Computed values

We ran rev-vdW-DF2 on the AlH(CH3)2* + ScBr3* → AlH(CH3)2Br* + ScBr2* step on the (111) surface of Al3Sc with mixed Al/Sc termination (remark: the saddle is only one stage's, and another may be higher; DFT didn't follow the whole path) and found that its Sc-Br distance in the transition state (breaking bond) is 3.85 Å, its Al-Br distance in the transition state (forming bond) is 2.42 Å, its magnitude of the transition state's imaginary frequency (rigid slab) is 27 cm-1, its net Bader charge on the adsorbate in the transition state is -0.79 e and its zero-point correction to the forward barrier is 0.02 eV.